Calculations on a Ga atom (bonded to 4 O; 3.80 Å from the defect) at an O vacancy (charge 0; the missing O was bonded to 1 Ga and 3 Zn; nearest metals Ga at 1.5 Å, Zn at 1.6 Å, Zn at 2.7 Å, Zn at 2.8 Å and Zn at 3.1 Å) in amorphous gallium-zinc oxide (1:5 Ga:Zn) with DFT (r2SCAN) (remark: not checked against measurements; a learned potential made the glass; with the core hole its sign may differ) yield an initial-state Ga 1s core-level binding energy shift relative to the Ga average in the defect-free film of 0.45 eV and a defect-induced initial-state shift in the Ga 1s binding energy of the same atom of -0.01 eV.

With DFT (r2SCAN), we obtain for a Ga atom (bonded to 6 O; 2.85 Å from the defect) at interstitial H (charge -1; as H on metal; nearest metals Ga at 1.6 Å, Ga at 1.8 Å, Ga at 2.8 Å, Ga at 2.8 Å and Ga at 3.0 Å) in amorphous form of Ga₂O₃ (remark: not checked against measurements; a learned potential made the glass; usually not the lowest form at this charge; includes a lasting rearrangement of the glass; without the cell's charged background, about 0.2 eV higher per unit of positive charge; with the core hole its sign may differ) an initial-state Ga 1s core-level binding energy shift relative to the Ga average in the defect-free film of 0.01 eV and a defect-induced initial-state shift in the Ga 1s binding energy of the same atom of 0.04 eV.